1. bare β-Ga₂O₃ (010) surface, surface Ga atom (bonded to 3 O, and to F of the adsorbate; 0.1 Å below the adsorbate-free surface's top heavy atom; Ga-O 1.76 to 1.87 Å, Ga-adsorbate F 1.97 Å) beside reacted HF (split into F (on Ga) and H (on O)), surface coverage 0.73 nm⁻²: r2SCAN ΔSCF on r2SCAN+rVV10 geometries (remark: its lab check passed, but had no case like this; the surface is metastable, as it has a lower form; its calibration, in a metal, may not carry over; other products may be lower) Ga 2p3/2 core-level binding energy (CLBE, from the surface's pre-adsorption vacuum level, aligned to one measured peak) 1123.38 eV